Computed values

gas-phase ligand exchange between SiH₂Cl₂ and Al(C₂H₅)₃ to form SiHCl₂CH₂CH₃ and AlH(C₂H₅)₂
functional: transition-state theory with Eckart tunneling on PW6B95-D3(BJ)//ωB97X-D3(BJ)
remark: not checked against measurements
log10(k∞/cm³ molecule⁻¹ s⁻¹) at 100 °C: -22.7
log10(k∞/cm³ molecule⁻¹ s⁻¹) at 200 °C: -21.3
log10(k∞/cm³ molecule⁻¹ s⁻¹) at 300 °C: -20.3
log10(k∞/cm³ molecule⁻¹ s⁻¹) at 400 °C: -19.6

gas-phase abstraction Ti(N(CH3)2)4 + H → Ti(CH3NCH2)(N(CH3)2)3 + H2
functional: transition-state theory with Eckart tunneling on PBE0-D3(BJ)//ωB97X-D3(BJ)
remark: not checked against measurements
log10(k∞/cm³ molecule⁻¹ s⁻¹) at 100 °C: -10.2
log10(k∞/cm³ molecule⁻¹ s⁻¹) at 200 °C: -10.2
log10(k∞/cm³ molecule⁻¹ s⁻¹) at 300 °C: -10.1
log10(k∞/cm³ molecule⁻¹ s⁻¹) at 400 °C: -10.1

the gas-phase oxidative addition PtCl2(CO)2 + CH3OH → PtH(CH3O)Cl2(CO)2
functional: transition-state theory with Eckart tunneling on CCSD(T)//ωB97X-D3(BJ)
remark: the same calculation in ωB97M-V missed its lab check on rates; may be far slower at low pressure; its basis overbinds saddles with such heavy atoms, so the barrier is probably too low
log10(k∞/cm³ molecule⁻¹ s⁻¹) at 100 °C: -49.3
log10(k∞/cm³ molecule⁻¹ s⁻¹) at 200 °C: -42.0
log10(k∞/cm³ molecule⁻¹ s⁻¹) at 300 °C: -37.2
log10(k∞/cm³ molecule⁻¹ s⁻¹) at 400 °C: -33.8

the gas-phase abstraction Cu(iPr-amd) + CH3 → Cu(CH3CH(CH2)NC(CH3)NCH(CH3)CH3) + CH4, iPr-amd: N,N'-diisopropylacetamidinate
functional: transition-state theory with Eckart tunneling on ωB97M-V//ωB97X-D3(BJ)
remark: not checked against measurements; the pair may be trapped as a complex
log10(k∞/cm³ molecule⁻¹ s⁻¹) at 100 °C: -18.7
log10(k∞/cm³ molecule⁻¹ s⁻¹) at 200 °C: -17.9
log10(k∞/cm³ molecule⁻¹ s⁻¹) at 300 °C: -17.3
log10(k∞/cm³ molecule⁻¹ s⁻¹) at 400 °C: -16.8

gas-phase reaction HfCpCl3 + Si(NH2)3 → HfCpCl2 + SiCl(NH2)3, second reactant: a molecular model of a K centre, which is a threefold Si with an unpaired electron; surface modeled: silicon nitride
functional: transition-state theory with Eckart tunneling on r²SCAN-D4//ωB97X-D3(BJ)
remark: not checked against measurements; another of the model's groups binds in the highest saddle, which may lie too low; a far lower saddle may exist; overstated, as the saddle lies below the reactants; strong spin-orbit coupling is left out
log10(k∞/cm³ molecule⁻¹ s⁻¹) at 100 °C: -18.4
log10(k∞/cm³ molecule⁻¹ s⁻¹) at 200 °C: -18.1
log10(k∞/cm³ molecule⁻¹ s⁻¹) at 300 °C: -17.9
log10(k∞/cm³ molecule⁻¹ s⁻¹) at 400 °C: -17.8

gas-phase ligand exchange Ta((CH3)3CN)(N(CH3)2)3 + AlH3 → TaH((CH3)3CN)(N(CH3)2)2 + AlH2(N(CH3)2)
functional: transition-state theory with Eckart tunneling on PW6B95-D3(BJ)//ωB97X-D3(BJ)
remark: not checked against measurements; in ωB97M-V at 300 °C it's limited by collisions, so only an upper bound; overstated, as the saddle lies below the reactants; the pair may be trapped as a complex
log10(k∞/cm³ molecule⁻¹ s⁻¹) at 100 °C: -9.4
log10(k∞/cm³ molecule⁻¹ s⁻¹) at 200 °C: -9.3
log10(k∞/cm³ molecule⁻¹ s⁻¹) at 300 °C: -9.3
log10(k∞/cm³ molecule⁻¹ s⁻¹) at 400 °C: -9.3

protonolysis reaction Rh(CH₂CHCH₂)(CO)₂(g) + HCOOH(g) → Rh(HCOO)(CO)₂(g) + CH₃CHCH₂(g)
functional: transition-state theory with Eckart tunneling on r²SCAN-D4//ωB97X-D3(BJ)
remark: the same calculation in ωB97M-V missed its lab check on rates; part of the path wasn't followed, so the barrier may be higher
log10(k∞/cm³ molecule⁻¹ s⁻¹) at 100 °C: -20.1
log10(k∞/cm³ molecule⁻¹ s⁻¹) at 200 °C: -19.1
log10(k∞/cm³ molecule⁻¹ s⁻¹) at 300 °C: -18.4
log10(k∞/cm³ molecule⁻¹ s⁻¹) at 400 °C: -17.8

the gas-phase oxidative addition Pt(CH3)2(cod) + NH3 → PtH(CH3)2(NH2)(cod), cod: 1,5-cyclooctadiene
functional: transition-state theory with Eckart tunneling on ωB97M-V//ωB97X-D3(BJ)
remark: this method missed its lab check on rates; may be far slower at low pressure
log10(k∞/cm³ molecule⁻¹ s⁻¹) at 100 °C: -41.6
log10(k∞/cm³ molecule⁻¹ s⁻¹) at 200 °C: -35.7
log10(k∞/cm³ molecule⁻¹ s⁻¹) at 300 °C: -31.8
log10(k∞/cm³ molecule⁻¹ s⁻¹) at 400 °C: -29.0

MoOCl₃ + HCl → Mo(OH)Cl₄ (addition, gas phase)
functional: transition-state theory with Eckart tunneling on r²SCAN-D4//ωB97X-D3(BJ)
remark: not checked against measurements; may be far slower at low pressure
log10(k∞/cm³ molecule⁻¹ s⁻¹) at 100 °C: -18.2
log10(k∞/cm³ molecule⁻¹ s⁻¹) at 200 °C: -17.4
log10(k∞/cm³ molecule⁻¹ s⁻¹) at 300 °C: -16.7
log10(k∞/cm³ molecule⁻¹ s⁻¹) at 400 °C: -16.3

gas-phase abstraction Ru(dmpd)2 + CH3 → Ru(CH3C(CH2)CHC(CH2)CH2)(dmpd) + CH4, dmpd: 2,4-dimethylpentadienyl
functional: transition-state theory with Eckart tunneling on ωB97M-V//ωB97X-D3(BJ)
remark: not checked against measurements
log10(k∞/cm³ molecule⁻¹ s⁻¹) at 100 °C: -18.2
log10(k∞/cm³ molecule⁻¹ s⁻¹) at 200 °C: -17.3
log10(k∞/cm³ molecule⁻¹ s⁻¹) at 300 °C: -16.6
log10(k∞/cm³ molecule⁻¹ s⁻¹) at 400 °C: -16.0

gas-phase reaction HF + SiH(NH2)3 → H2 + SiF(NH2)3, second reactant: a molecular model of a hydride on nitride; surface modeled: silicon nitride
functional: transition-state theory with Eckart tunneling on CCSD(T)//ωB97X-D3(BJ)
remark: not checked against measurements
log10(k∞/cm³ molecule⁻¹ s⁻¹) at 100 °C: -26.9
log10(k∞/cm³ molecule⁻¹ s⁻¹) at 200 °C: -24.2
log10(k∞/cm³ molecule⁻¹ s⁻¹) at 300 °C: -22.3
log10(k∞/cm³ molecule⁻¹ s⁻¹) at 400 °C: -21.0

CuCl + CH₃CH₂I → Cu(C₂H₅)ClI (gas phase, oxidative addition)
functional: transition-state theory with Eckart tunneling on CCSD(T)//ωB97X-D3(BJ)
remark: the same calculation in ωB97M-V missed its lab check on rates; a lower saddle may exist; needs a change of spin, so may be far slower; may be far slower at low pressure; the pair may be trapped as a complex; a path in another spin may be far faster; backside and radical paths weren't searched; its basis overbinds saddles with such heavy atoms, so the barrier is probably too low
log10(k∞/cm³ molecule⁻¹ s⁻¹) at 100 °C on the triplet surface: -40.6
log10(k∞/cm³ molecule⁻¹ s⁻¹) at 200 °C on the triplet surface: -34.7
log10(k∞/cm³ molecule⁻¹ s⁻¹) at 300 °C on the triplet surface: -30.8
log10(k∞/cm³ molecule⁻¹ s⁻¹) at 400 °C on the triplet surface: -28.1

MoO₂I₂ + SiH₄ → MoH(O)(SiH₃O)I₂ (addition, gas phase)
functional: transition-state theory with Eckart tunneling on r²SCAN-D4//ωB97X-D3(BJ)
remark: not checked against measurements; may be far slower at low pressure
log10(k∞/cm³ molecule⁻¹ s⁻¹) at 100 °C: -25.0
log10(k∞/cm³ molecule⁻¹ s⁻¹) at 200 °C: -22.5
log10(k∞/cm³ molecule⁻¹ s⁻¹) at 300 °C: -20.9
log10(k∞/cm³ molecule⁻¹ s⁻¹) at 400 °C: -19.7

gas-phase oxidative addition WCp2 + H2 → WH2Cp2
functional: transition-state theory with Eckart tunneling on PW6B95-D3(BJ)//ωB97X-D3(BJ)
remark: the same calculation in ωB97M-V missed its lab check on rates; spin-contaminated; needs a change of spin, so may be far slower; may be far slower at low pressure; strong spin-orbit coupling is left out
log10(k∞/cm³ molecule⁻¹ s⁻¹) at 100 °C on the singlet surface: -17.0
log10(k∞/cm³ molecule⁻¹ s⁻¹) at 200 °C on the singlet surface: -15.7
log10(k∞/cm³ molecule⁻¹ s⁻¹) at 300 °C on the singlet surface: -14.9
log10(k∞/cm³ molecule⁻¹ s⁻¹) at 400 °C on the singlet surface: -14.3

gas-phase reaction Hf(CH3O)3Cp + HOSiH2OSiH2OH → Hf(OSiH2OSiH2OH)(CH3O)2Cp + CH3OH, path: direct proton transfer from the second OH; second reactant: a molecular model of a pair of neighbouring silanols; surface modeled: silica
functional: transition-state theory with Eckart tunneling on r²SCAN-D4//ωB97X-D3(BJ)
remark: not checked against measurements; overstated, as the saddle lies below the reactants
log10(k∞/cm³ molecule⁻¹ s⁻¹) at 100 °C: -10.9
log10(k∞/cm³ molecule⁻¹ s⁻¹) at 200 °C: -12.5
log10(k∞/cm³ molecule⁻¹ s⁻¹) at 300 °C: -13.5
log10(k∞/cm³ molecule⁻¹ s⁻¹) at 400 °C: -14.2

the gas-phase addition RuOF4 + H2 → RuH(OH)F4
functional: transition-state theory with Eckart tunneling on r²SCAN-D4//ωB97X-D3(BJ)
remark: not checked against measurements; spin-contaminated; needs a change of spin, so may be far slower; may be far slower at low pressure; a path in another spin may be far faster
log10(k∞/cm³ molecule⁻¹ s⁻¹) at 100 °C on the singlet surface: -35.7
log10(k∞/cm³ molecule⁻¹ s⁻¹) at 200 °C on the singlet surface: -30.9
log10(k∞/cm³ molecule⁻¹ s⁻¹) at 300 °C on the singlet surface: -27.6
log10(k∞/cm³ molecule⁻¹ s⁻¹) at 400 °C on the singlet surface: -25.3

the gas-phase oxidative addition Rh(acac)(CO) + SiH2Cl2 → Rh(SiH2Cl)(acac)Cl(CO), acac: acetylacetonate
functional: transition-state theory with Eckart tunneling on ωB97M-V//ωB97X-D3(BJ)
remark: this method missed its lab check on rates; in ωB97M-V at 300 °C it's limited by collisions, so only an upper bound; overstated, as the saddle lies below the reactants; may be far slower at low pressure
log10(k∞/cm³ molecule⁻¹ s⁻¹) at 100 °C: -9.6
log10(k∞/cm³ molecule⁻¹ s⁻¹) at 200 °C: -9.5
log10(k∞/cm³ molecule⁻¹ s⁻¹) at 300 °C: -9.5
log10(k∞/cm³ molecule⁻¹ s⁻¹) at 400 °C: -9.8

gas-phase ligand exchange between SiH₂Cl₂ and SiH₂I₂ to form SiHCl₂I and SiH₃I
functional: transition-state theory with Eckart tunneling on PW6B95-D3(BJ)//ωB97X-D3(BJ)
remark: not checked against measurements
log10(k∞/cm³ molecule⁻¹ s⁻¹) at 100 °C: -37.2
log10(k∞/cm³ molecule⁻¹ s⁻¹) at 200 °C: -32.4
log10(k∞/cm³ molecule⁻¹ s⁻¹) at 300 °C: -29.3
log10(k∞/cm³ molecule⁻¹ s⁻¹) at 400 °C: -27.1

gas-phase reaction Al(CH3CH(CH3)O)(CH3)2 + SiH3NHSiH3 → Al(N(SiH3)2)(CH3)2 + CH3CH(CH3)OH, second reactant: a molecular model of an imide bridge; surface modeled: silicon nitride
functional: transition-state theory with Eckart tunneling on PBE0-D3(BJ)//ωB97X-D3(BJ)
remark: not checked against measurements; overstated, as the saddle lies below the reactants
log10(k∞/cm³ molecule⁻¹ s⁻¹) at 100 °C: -13.9
log10(k∞/cm³ molecule⁻¹ s⁻¹) at 200 °C: -13.1
log10(k∞/cm³ molecule⁻¹ s⁻¹) at 300 °C: -13.4
log10(k∞/cm³ molecule⁻¹ s⁻¹) at 400 °C: -13.7

the gas-phase silylation Pt(MeCp)(CH3)3 + SiH4 → Pt(SiH3)(CH3)3 + MeCpH, MeCpH: 1-methylcyclopentadiene
functional: transition-state theory with Eckart tunneling on ωB97M-V//ωB97X-D3(BJ)
remark: not checked against measurements
log10(k∞/cm³ molecule⁻¹ s⁻¹) at 100 °C: -34.8
log10(k∞/cm³ molecule⁻¹ s⁻¹) at 200 °C: -30.5
log10(k∞/cm³ molecule⁻¹ s⁻¹) at 300 °C: -27.6
log10(k∞/cm³ molecule⁻¹ s⁻¹) at 400 °C: -25.5

protonolysis reaction TiBr₄(g) + H₂O₂(g) → Ti(OOH)Br₃(g) + HBr(g)
functional: transition-state theory with Eckart tunneling on CCSD(T)//ωB97X-D3(BJ)
remark: the same calculation in ωB97M-V missed its lab check on rates; its basis overbinds saddles with such heavy atoms, so the barrier is probably too low
log10(k∞/cm³ molecule⁻¹ s⁻¹) at 100 °C: -17.6
log10(k∞/cm³ molecule⁻¹ s⁻¹) at 200 °C: -16.9
log10(k∞/cm³ molecule⁻¹ s⁻¹) at 300 °C: -16.4
log10(k∞/cm³ molecule⁻¹ s⁻¹) at 400 °C: -16.0

W(CO)₅ + H₂O → WH(OH)(CO)₅ (gas phase, oxidative addition)
functional: transition-state theory with Eckart tunneling on PW6B95-D3(BJ)//ωB97X-D3(BJ)
remark: the same calculation in ωB97M-V missed its lab check on rates; may be far slower at low pressure
log10(k∞/cm³ molecule⁻¹ s⁻¹) at 100 °C: -25.1
log10(k∞/cm³ molecule⁻¹ s⁻¹) at 200 °C: -22.5
log10(k∞/cm³ molecule⁻¹ s⁻¹) at 300 °C: -20.8
log10(k∞/cm³ molecule⁻¹ s⁻¹) at 400 °C: -19.5

gas-phase ligand exchange between Al(C₂H₅)₃ and AlH₃ to form AlH(C₂H₅)₂ and AlH₂(C₂H₅)
functional: transition-state theory with Eckart tunneling on PW6B95-D3(BJ)//ωB97X-D3(BJ)
remark: not checked against measurements; in ωB97M-V at 300 °C it's limited by collisions, so only an upper bound; overstated, as the saddle lies below the reactants; the pair may be trapped as a complex
log10(k∞/cm³ molecule⁻¹ s⁻¹) at 100 °C: -9.4
log10(k∞/cm³ molecule⁻¹ s⁻¹) at 200 °C: -9.3
log10(k∞/cm³ molecule⁻¹ s⁻¹) at 300 °C: -9.3
log10(k∞/cm³ molecule⁻¹ s⁻¹) at 400 °C: -9.3

the gas-phase silylation Rh(EtCp)(chd) + SiH4 → Rh(SiH3)(chd) + EtCpH, EtCpH: 1-ethylcyclopentadiene, chd: 1,3-cyclohexadiene
functional: transition-state theory with Eckart tunneling on PW6B95-D3(BJ)//ωB97X-D3(BJ)
remark: not checked against measurements; part of the path wasn't followed, so the barrier may be higher
log10(k∞/cm³ molecule⁻¹ s⁻¹) at 100 °C: -33.3
log10(k∞/cm³ molecule⁻¹ s⁻¹) at 200 °C: -27.9
log10(k∞/cm³ molecule⁻¹ s⁻¹) at 300 °C: -25.1
log10(k∞/cm³ molecule⁻¹ s⁻¹) at 400 °C: -23.3

gas-phase reaction MoH2Cp2 + Si(NH2)3 → MoHCp2 + SiH(NH2)3, second reactant: a molecular model of a K centre, which is a threefold Si with an unpaired electron; surface modeled: silicon nitride
functional: transition-state theory with Eckart tunneling on PW6B95-D3(BJ)//ωB97X-D3(BJ)
remark: not checked against measurements; overstated, as the saddle lies below the reactants
log10(k∞/cm³ molecule⁻¹ s⁻¹) at 100 °C: -9.5
log10(k∞/cm³ molecule⁻¹ s⁻¹) at 200 °C: -9.8
log10(k∞/cm³ molecule⁻¹ s⁻¹) at 300 °C: -10.5
log10(k∞/cm³ molecule⁻¹ s⁻¹) at 400 °C: -11.2

gas-phase ligand exchange between MoOF₄ and Si₂H₆ to form MoH(O)F₃ and SiH₃SiH₂F
functional: transition-state theory with Eckart tunneling on PBE0-D3(BJ)//ωB97X-D3(BJ) (ωB97X-V for some structures)
remark: not checked against measurements
log10(k∞/cm³ molecule⁻¹ s⁻¹) at 100 °C: -25.3
log10(k∞/cm³ molecule⁻¹ s⁻¹) at 200 °C: -22.9
log10(k∞/cm³ molecule⁻¹ s⁻¹) at 300 °C: -21.3
log10(k∞/cm³ molecule⁻¹ s⁻¹) at 400 °C: -20.2

gas-phase reaction MoOCl4 + SiF(OH)(OSiH3)2 → Mo(OSiF(OSiH3)2)(OH)Cl4, second reactant: a molecular model of a silanol beside a fluoride; surface modeled: silica
functional: transition-state theory with Eckart tunneling on ωB97M-V//ωB97X-D3(BJ) (ωB97X-V for some structures)
remark: not checked against measurements
log10(k∞/cm³ molecule⁻¹ s⁻¹) at 100 °C: -30.8
log10(k∞/cm³ molecule⁻¹ s⁻¹) at 200 °C: -27.9
log10(k∞/cm³ molecule⁻¹ s⁻¹) at 300 °C: -26.0
log10(k∞/cm³ molecule⁻¹ s⁻¹) at 400 °C: -24.6

gas-phase protolysis Cu(iPr-amd) + N2H4 → Cu(NH2NH) + HiPr-amd, HiPr-amd: N,N'-diisopropylacetamidine, iPr-amd: N,N'-diisopropylacetamidinate
functional: transition-state theory with Eckart tunneling on ωB97M-V//ωB97X-D3(BJ)
remark: this method missed its lab check on rates; in ωB97M-V at 300 °C it's limited by the products' separation, so only an upper bound; overstated, as the saddle lies below the reactants; the pair may be trapped as a complex
log10(k∞/cm³ molecule⁻¹ s⁻¹) at 100 °C: -19.2
log10(k∞/cm³ molecule⁻¹ s⁻¹) at 200 °C: -16.8
log10(k∞/cm³ molecule⁻¹ s⁻¹) at 300 °C: -15.3
log10(k∞/cm³ molecule⁻¹ s⁻¹) at 400 °C: -14.1

protonolysis reaction PtCl₂(CO)₂(g) + HI(g) → PtClI(CO)₂(g) + HCl(g)
functional: transition-state theory with Eckart tunneling on r²SCAN-D4//ωB97X-D3(BJ)
remark: the same calculation in ωB97M-V missed its lab check on rates
log10(k∞/cm³ molecule⁻¹ s⁻¹) at 100 °C: -18.5
log10(k∞/cm³ molecule⁻¹ s⁻¹) at 200 °C: -17.4
log10(k∞/cm³ molecule⁻¹ s⁻¹) at 300 °C: -16.6
log10(k∞/cm³ molecule⁻¹ s⁻¹) at 400 °C: -16.1

gas-phase ligand exchange between CrO₂Cl₂ and Si₂H₆ to form CrH(O)₂Cl and SiH₃SiH₂Cl
functional: transition-state theory with Eckart tunneling on CCSD(T)//ωB97X-D3(BJ)
remark: not checked against measurements; its basis overbinds saddles with such heavy atoms, so the barrier is probably too low
log10(k∞/cm³ molecule⁻¹ s⁻¹) at 100 °C: -27.4
log10(k∞/cm³ molecule⁻¹ s⁻¹) at 200 °C: -24.6
log10(k∞/cm³ molecule⁻¹ s⁻¹) at 300 °C: -22.7
log10(k∞/cm³ molecule⁻¹ s⁻¹) at 400 °C: -21.4

the gas-phase reaction Si(CH3)3(N(CH3)2) + Si(NH2)4 → Si(CH3)3(NHSi(NH2)3) + HN(CH3)2, second reactant: a molecular model of an amino group; surface modeled: silicon nitride
functional: transition-state theory with Eckart tunneling on PBE0-D3(BJ)//ωB97X-D3(BJ)
remark: not checked against measurements
log10(k∞/cm³ molecule⁻¹ s⁻¹) at 100 °C: -33.1
log10(k∞/cm³ molecule⁻¹ s⁻¹) at 200 °C: -29.5
log10(k∞/cm³ molecule⁻¹ s⁻¹) at 300 °C: -27.2
log10(k∞/cm³ molecule⁻¹ s⁻¹) at 400 °C: -25.5

the gas-phase reaction WCl5 + SiH(NH2)3 → WHCl4 + SiCl(NH2)3, second reactant: a molecular model of a hydride on nitride; surface modeled: silicon nitride
functional: transition-state theory with Eckart tunneling on PBE0-D3(BJ)//ωB97X-D3(BJ)
remark: not checked against measurements; another of the model's groups binds in the highest saddle, which may lie too low; overstated, as the saddle lies below the reactants; strong spin-orbit coupling is left out
log10(k∞/cm³ molecule⁻¹ s⁻¹) at 100 °C: -17.4
log10(k∞/cm³ molecule⁻¹ s⁻¹) at 200 °C: -17.2
log10(k∞/cm³ molecule⁻¹ s⁻¹) at 300 °C: -17.1
log10(k∞/cm³ molecule⁻¹ s⁻¹) at 400 °C: -17.0